## reaction WCl6(g) + (CH3)3CNH2(g) → W(s) + CH3CCH(g) + HCN(g) + 6 HCl(g)
ωB97M-V with measured sublimation enthalpies results
remark: this method missed its lab check
enthalpy of reaction at 298 K: 4.30 eV